CdZn4O5 [I-4m2]
functional: r2SCAN
electron density of states mass: 0.15 m_e
effective density of conduction states at 300 K: 1.5e+18 per cm³
distance to the next conduction band: 2.08 eV
hole mass: 1.9 m_e
hole density of states mass: 3.7 m_e
effective density of valence states at 300 K: 1.8e+20 per cm³

Cr2 Na1 O8 Rb3 [P-3m1]
functional: r2SCAN
electron density of states mass: 12 m_e
effective density of conduction states at 300 K: 9.8e+20 per cm³
distance to the next conduction band: 0.01 eV
hole mass: 7.8 m_e
hole density of states mass: 20 m_e
effective density of valence states at 300 K: 2.3e+21 per cm³

H2 Mg1 O8 S2 [P2<sub>1</sub>/c]
functional: r2SCAN
electron density of states mass: 0.55 m_e
effective density of conduction states at 300 K: 1e+19 per cm³
distance to the next conduction band: 1.87 eV
hole mass: 4.0 m_e
hole density of states mass: 4.2 m_e
effective density of valence states at 300 K: 2.1e+20 per cm³

C<sub>6</sub>H<sub>5</sub>N<sub>2</sub>Cl [P-1]
functional: r2SCAN+rVV10
electron density of states mass: 17 m_e
effective density of conduction states at 300 K: 1.8e+21 per cm³
distance to the next conduction band: 0.00 eV
hole mass: 9.5 m_e
hole density of states mass: 12 m_e
effective density of valence states at 300 K: 9.9e+20 per cm³

C<sub>2</sub>H<sub>3</sub>F<sub>2</sub>NO [P2<sub>1</sub>/c]
functional: r2SCAN+rVV10
electron density of states mass: 2.1 m_e
effective density of conduction states at 300 K: 7.6e+19 per cm³
distance to the next conduction band: 0.00 eV
hole mass: 17 m_e
hole density of states mass: 18 m_e
effective density of valence states at 300 K: 1.9e+21 per cm³

As1 Na2 Te2 [P2<sub>1</sub>2<sub>1</sub>2<sub>1</sub>]
functional: r2SCAN+rVV10
electron density of states mass: 3.0 m_e
effective density of conduction states at 300 K: 1.3e+20 per cm³
distance to the next conduction band: 0.00 eV
hole mass: 2.4 m_e
hole density of states mass: 3.5 m_e
effective density of valence states at 300 K: 1.6e+20 per cm³

Fe1 Fr1 O8 S2 [P-3]
functional: r2SCAN+U
electron density of states mass: 12 m_e
effective density of conduction states at 300 K: 1e+21 per cm³
distance to the next conduction band of its spin: 0.01 eV
hole mass: 10 m_e
hole density of states mass: 9.7 m_e
effective density of valence states at 300 K: 7.6e+20 per cm³

C<sub>6</sub>H<sub>4</sub>B<sub>2</sub>Cl<sub>6</sub>N<sub>2</sub>Se [C2/c]
functional: r2SCAN+rVV10
electron density of states mass: 12 m_e
effective density of conduction states at 300 K: 9.8e+20 per cm³
distance to the next conduction band: 0.00 eV
hole mass: 7.4 m_e
hole density of states mass: 7.2 m_e
effective density of valence states at 300 K: 4.9e+20 per cm³